Calculated properties

r2SCAN+rVV10 predicts that an O atom (in C7H9O2Si; bonded to C and Si; accepting an H bond from O) of the adsorbed product of the step O-SiPh(OMe)2* + H2O → O-SiPh(OH)(OMe)* + MeOH (earlier: SiPh(OMe)3 binds at O-H and loses OMe as MeOH) on α-cristobalite SiO2(101) with 4.9 single silanols per nm² (coverage 0.61 per nm²) (remark: the product may have lower forms) has a r(O-C) of 1.44 angstrom, a r(O-Si) of 1.64 angstrom, a H···acceptor distance of the hydrogen bond accepted from O of 1.98 angstrom and a height above the topmost non-hydrogen atom of the adsorbate-free surface of 1.4 angstrom. r2SCAN+rVV10 predicts that an O atom (bonded to C; one of 3 alike) of intact adsorbed W(CO)6 on bare Ru(0001) (coverage 0.99 per nm²) (remark: at best metastable, as a reacted form is lower) has a r(O-C) of 1.14 angstrom and a height above the topmost non-hydrogen atom of the adsorbate-free surface of 4.2 angstrom. r2SCAN+rVV10 gives an O atom (bonded to C, and to Si of the surface) of intact adsorbed CO2 on bare Si(100) in the p(2×2) buckled-dimer reconstruction (coverage 0.85 × 10¹⁴ cm⁻²) a r(O-C) of 1.38 angstrom, an O–Si bond length to the surface of 1.73 angstrom and a height above the topmost non-hydrogen atom of the adsorbate-free surface of 1.3 angstrom. r2SCAN+rVV10 gives an O atom (bonded to C, and to Al of the surface) of intact adsorbed CF3COOH on clean α-Al2O3(0001) (coverage 0.73 × 10¹⁴ cm⁻²) (remark: at best metastable, as a reacted form is lower; a bond of the surface opens) a r(O-C) of 1.35 angstrom, an O–Al bond length to the surface of 1.77 angstrom and a height above the topmost non-hydrogen atom of the adsorbate-free surface of 2.1 angstrom.